Compound	Symmetry	System	Method	Remark	Result
monolayer MgBr₂ on monolayer GaSe (parallel, AbbA CaB stacking)	-	bottom-up stacking notation, uppercase anions, strained into a commensurate 1×1 cell	HSE06 on r²SCAN+rVV10 geometries	not checked against measurements	theoretical band gap 2.79 eV
short-circuited TiN(111)/Hf₀.₅Zr₀.₅O₂(001)/TiN(111) capacitor with a polar Pca2_1 film and Ti-terminated electrodes	-	8 cation planes thick, ordered alloy, rock-salt TiN strained to fit the film, abrupt single-domain model, polarization counted from cubic fluorite, polarized from bottom to top, with one added O atom between cation planes 4 and 5 from the bottom, one per 79 Å², neutral cell	PBEsol on r²SCAN+rVV10 geometries	not checked against measurements; the added atom left the layer that it was put in; the film became distorted at an interface	formation energy of the added O (relative to O2 at 0 K, uncorrected) -4.35 eV
rutile germanium oxide	P4₂/mnm	Cuᵢ center, Δμi = 0 for all elements, relative to the elemental phases	r²SCAN with HSE06 band edges	a lower state may be missing; not checked against measurements	formation energy with Fermi level in mid gap 2.91 eV; most stable charge with Fermi level in mid gap 2 e
amorphous SiO₂ containing one OH for every six silicon atoms (simulated as Si₃₆O₇₅H₆)	-	reaction Si-O + CH3OH → Si-OCH3 + H-O of one molecule with one Si-O bond, reacted configuration for one typical 1.62 Å bond, starting first shell of attacked Si: 4 O, of departing O: 2 Si, starting angle at O 128°	r²SCAN+rVV10	the glass is a bond-switching model	Bader charge of the attacked Si 3.26 e; Bader charge of the leaving O -1.48 e; Bader charge of the molecule's O -1.40 e; Bader charge of the transferred H 0.66 e
amorphous Si3N4 with 4.3 NH2 and 4.3 NH per nm²	-	etch step (*N)2(*NH)Si(OH) + H2O(g) → (*N)(*NH)Si(OH)2 + *NH (H2O breaking the Si-N back bond (to *N)), at the Si that starts bonded to O at 1.64, N at 1.71, N at 1.79 and N at 1.86 Å, whose 1.86 Å bond breaks, 1.16 nm² cell	transition-state theory on HSE06-D3(BJ)//r²SCAN+rVV10	r2SCAN+rVV10 missed its lab check on barriers; a higher saddle may lie on the way; its edge-sharing tetrahedra may be unusually reactive; one patch of a glass that a learned potential made; one site of one small amorphous model; the surface is metastable, as it has a lower form	log10 of the rate of crossing the barrier in s⁻¹ (from the gas at 1 Torr, per free site, 250 °C) -7.7; log10 of the rate of crossing the barrier in s⁻¹ (from the gas at 1 Torr, per free site, 600 °C) -3.8; log10 of the rate constant of crossing the barrier in s⁻¹ (from the adsorbed state, 25 °C) -15.8; log10 of the rate constant of crossing the barrier in s⁻¹ (from the adsorbed state, 250 °C) -3.9; log10 of the rate constant of crossing the barrier in s⁻¹ (from the adsorbed state, 600 °C) 2.4
glassy InGaZnO₄	-	O atom (of those within 4 Å) whose 1s level changes most at an O vacancy (charge +2)	r²SCAN	such values missed their lab check; a learned potential made the glass; some sites include a lasting rearrangement of the glass	size of the quadrupole coupling C_Q of ¹⁷O (mean over 71 sites) 3.71 MHz; size of the quadrupole coupling C_Q of ¹⁷O (lowest of 71 sites) 0.98 MHz; size of the quadrupole coupling C_Q of ¹⁷O (highest of 71 sites) 6.93 MHz; scatter (1σ) of the size of the quadrupole coupling C_Q of ¹⁷O (over 71 sites) 1.45 MHz; size of the quadrupole coupling C_Q of ¹⁷O (mean over the 5 sites where it's bonded to 2 In and 1 Ga) 4.79 MHz
a-GaZnO (Ga:Zn = 5:1)	-	O atom (bonded to 2 Ga and 1 Zn; 2.89 Å from the defect) at an O vacancy holding two H (charge +2; as one H on metal and a hydroxyl; the missing O was bonded to 3 Ga; nearest metals Ga at 1.9 Å, Ga at 2.0 Å, Ga at 2.1 Å, Zn at 3.0 Å and Ga at 3.1 Å)	r²SCAN	not checked against measurements; a learned potential made the glass; without the cell's charged background, about 0.2 eV higher per unit of positive charge; with the core hole its sign may differ	initial-state O 1s binding-energy shift (relative to its element's mean in the defect-free film) -0.34 eV; initial-state O 1s binding-energy shift (relative to the same atom without the defect) 0.30 eV
a Si dangling bond (backed by three C) with added S near the interface of nitrided SiO2 on the polar faces of 4H-SiC	-	0.7 Å into the 4H-SiC from interface 1, the Si face, (0001), of 4H-SiC against nitrided SiO2	TASK	one site in one model; shallow levels aren't counted; a lower structure may be missing; its depth differs with its charge	stable charge with the Fermi level at the VBM of 4H-SiC 0.00 e; stable charge with the Fermi level at the CBM of 4H-SiC -1 e
zirconium diboride	P6/mmm	interstitial F diffusion, along [001], the slowest diffusion direction	r²SCAN + harmonic transition-state theory	not checked against measurements; most of the impurity would be trapped at vacancies, so a measured diffusivity would be lower	log10 of the diffusivity in m²/s (100 °C) -26.1; log10 of the diffusivity in m²/s (400 °C) -16.8; log10 of the diffusivity in m²/s (800 °C) -12.6; activation energy of diffusion (Arrhenius slope at 400 °C) 1.54 eV; log10 of the diffusion prefactor D0 in m²/s (400 °C) -5.3
C on Si sites at the coincidence-matched bcc Ta(110)/B20 CoSi(001) interface	-	one impurity atom per 1.15 nm², near-coincidence match of 6:15 surface cells, in-plane rotation 1°, misfit accommodated by straining the tantalum 2.7% and -3.2%	RPBE	not checked against measurements; an idealized interface, with no sites tried inside the Ta; a lower structure may exist; a lower, rearranged form isn't counted; the interface was relaxed in a higher electronic state	segregation energy from a substitutional site in bulk CoSi (negative if bound) (most stable site) -2.68 eV
bare, unpassivated amorphous Al₂O₃	-	surface O atom (bonded to 2 Al, and to Si of the adsorbate; 0.1 Å above the adsorbate-free surface's top heavy atom) beside reacted SiMe3Cl (split into C3H9Si (on O) and Cl (on Al)), adsorption density 0.90 nm⁻²	HSE06 ΔSCF on r²SCAN+rVV10 geometries	its lab check passed, but had no case like this; one small patch, and a learned potential made the glass; other products may be lower	core-level O 1s binding energy (from the vacuum level of the adsorbate-free surface, calibrated to one measured line) 537.69 eV; core-level O 1s binding-energy shift (relative to the substrate's own line) 0.87 eV
OH adsorbed on bare Si(111), with adatoms and rest atoms (2×2)	-	coverage 0.65 per nm², intact	r²SCAN+rVV10	the gap nearly closes, so it's sensitive to the cell and method	shortest bond from adsorbate O to surface Si 1.66 Å; largest change in O-H bond length on adsorption -0.011 Å
As on Si's site near the interface of pseudomorphic Si0.75Ge0.25 on Si(001)	-	d = 2.1 Å from interface 1 into Si₀.₇₅Ge₀.₂₅, NN: 4 Si	HISS	one site in one model; shallow levels aren't counted	stable charge across the gap of Si0.75Ge0.25 1 e
gaseous SiEt3Cl	-	name: chlorotriethylsilane	G0W0@ωB97X-D3(BJ)//ωB97X-D3(BJ)	not checked against measurements	binding energy of occupied level 14 (counted from the highest, with levels of like energy grouped) 20.3 eV; binding energy of occupied level 15 (counted from the highest, with levels of like energy grouped) 20.9 eV; binding energy of occupied level 16 (counted from the highest, with levels of like energy grouped) 24.0 eV; binding energy of occupied level 17 (counted from the highest, with levels of like energy grouped) 24.3 eV; binding energy of occupied level 18 (counted from the highest, with levels of like energy grouped) 24.9 eV
N-adsorbed NiSi(010) (3.5 atoms/nm² on the bare surface, Pnma setting with b shortest)	-	reaction NH3(g) → N(surface) + 3/2 H2(g), 1.13 nm² surface cell	r²SCAN+rVV10	not checked against measurements; a rebuilt layer, which a real surface needn't reach; the starting surface has a lower form	mean reaction energy (from zero up to this coverage) -0.24 eV
ordered In₀.₂₅Al₀.₇₅P	P4̄3m	Cuᵢ center, ordered alloy	DD-RSH-CAM	-	distance from the Cu atom to its nearest neighbour, P (charge +1) 2.35 Å